An Au-on-Sm antisite in Sm3Au3Bi4 (I-43d) was studied in DD-RSH-CAM (remark: further charges may be stable; 4f levels left out), where its (0/−1) acceptor level above the valence band equals 0.00 eV, its (0/−1) acceptor level below the conduction band equals 0.60 eV, its (−1/−2) double acceptor level above the valence band equals 0.04 eV and its (−1/−2) double acceptor level below the conduction band equals 0.56 eV.
A (1 1 0) slab of nickel pyrovanadate (C2/m) (terminated by O over O and Ni) was studied in r²SCAN+U, where its surface energy equals 0.75 J/m^2.
Substitutional Al on the Ge site in cadmium germanium phosphide chalcopyrite (defect formation energy minimized over growth conditions) was studied in r²SCAN with HSE06 band edges, where its formation energy in the 0 charge state with the Fermi level at the valence band maximum equals 0.91 eV and its formation energy in the -1 charge state with the Fermi level at the valence band maximum equals 0.94 eV.
Within r2SCAN, Co migration by the interstitial mechanism in ZnS (F-43m) (zinc-blende, charge +2, unpaired electrons: 3) is found to have a 3D migration barrier of 0.67 eV.